DFT results

HSE06 gives dysprosium platinum oxide (Dy₂Pt₂O₇) (Imma) (remark: 4f levels left out) a theoretical band gap of 3.01 eV.
r²SCAN predicts that niobium molybdenum boride (NbMoB₄) (P6/mmm) has an atomic volume of 9.0 A^3/atom.